Simulation summary

formula  symmetry  system  functional  remark  average Fermi velocity [×10⁵ m/s]
D024 ZrPd3  P63/mmc, no. 194  after r2SCAN structural relaxation  DFT (r2SCAN)  -  5.93
Pd5Ga3  Pbam, no. 55  r2SCAN-optimized geometry with lattice parameters c < a < b  hybrid DFT (HSE06)  -  5.97
Ta2Te3  C2/m, no. 12  structure optimized with r2SCAN, axes chosen so that a > c > b  r2SCAN+SOC  without dispersion, so weakly bound layers or chains may lie too far apart  2.52
zirconium dodecaboride (ZrB12)  Fm-3m, no. 225  after r2SCAN structural relaxation  LAK  -  11.9